DFT results

When the In_Mo defect 2.5 Å below the Mo(111) surface is calculated with rev-vdW-DF2, the vertical offset of In above the highest atoms of the clean substrate is -2.46 angstrom, the deviation of the indium atom from the regular lattice position is 0.01 angstrom, the d$_{min}$(In–Mo) is 2.71 angstrom, the Bader charge on In is 0.00 e and the maximum host-atom displacement is 0.25 angstrom.
When substitutional In at the Mo site 4.6 Å below the Mo/Si-terminated (110) surface of tetragonal MoSi$_2$ is calculated with rev-vdW-DF2, the vertical offset of In above the highest atoms of the clean substrate is -4.34 angstrom, the deviation of the indium atom from the regular lattice position is 0.22 angstrom, the d$_{min}$(In–Si) is 2.71 angstrom, the d$_{min}$(In–Mo) is 3.08 angstrom, the Bader charge on In is 0.39 e and the maximum host-atom displacement is 0.32 angstrom.